amorphous HfO2 surface with an OH density of 6.7 nm⁻², reaction O-H* + Y(MeCp)3 → O-Y(MeCp)2* + MeCpH (Y(MeCp)3 = tris(methylcyclopentadienyl)yttrium) at a full inhibitor layer of butanethiol (bound by BuSH + OH* → C4H9S* + H2O; 3.3 per nm²), less one molecule per cell,, A = 1.19 nm², P = 10 Pa; transition-state theory on r²SCAN+rVV10 (remark: not checked against measurements; one patch of a glass that a learned potential made; the separated products may be too high; with estimated vibrations); Arrhenius activation energy of the gaseous product's desorption step, 250 °C 0.86 eV; base-10 logarithm of the Arrhenius A factor for release of the gaseous product from the surface, in s⁻¹, at 250 °C 17.1; log10[k_des(product) (s⁻¹)] at 250 °C 8.8
clean Ru(0001) surface, reaction [C4H11O3Si]H* + HfCp(NMe2)3 → [C4H11O3Si]Hf(C5H5)(NMe2)2* + HNMe2 (HfCp(NMe2)3 = (cyclopentadienyl)tris(dimethylamido)hafnium) at a full inhibitor layer of butyltrihydroxysilane (bound by Si(nBu)(OH)3 → SiC4H11O3* + ½ H2; 5.1 per nm²), A = 1.57 nm², P = 10 Pa; transition-state theory on optB88-vdW//r²SCAN+rVV10 (remark: not checked against measurements; from a constrained structure, not a true saddle; with estimated vibrations); kB T² d ln k/dT for the reaction from the adsorbed state at 250 °C 4.03 eV; log k (base 10, k in s⁻¹) for the surface reaction from the adsorbed state at 250 °C -30.4; log10 of the probability of reaction per gas-surface collision at 250 °C -41.5